zinc-blende gallium arsenide, As vacancy defect paired with Ga-site Be, m = 1 μB (q = +1) and 0 μB (q = 0), metastable geometry for q = +1 and 0
functional: hybrid DFT (HSE06)
remark: one charge is never the lowest (negative U); such values missed their lab check
relaxation energy (charge 0, from the geometry of charge +1): 0.77 eV

cubic zinc sulfide, Zn-site Ti, total magnetization (μB): 0 for q = +2, 1 for q = +1
functional: DD-r²SCAN
remark: such values missed their lab check
relaxation energy (charge +2, from the geometry of charge +1): 0.50 eV
Huang Rhys factor (charge +2, from the geometry of charge +1): 16
effective phonon energy (charge +2, along the +2/+1 configuration coordinate): 30 meV
relaxation energy (charge +1, from the geometry of charge +2): 0.52 eV
Huang Rhys factor (charge +1, from the geometry of charge +2): 16
effective phonon energy (charge +1, along the +2/+1 configuration coordinate): 30 meV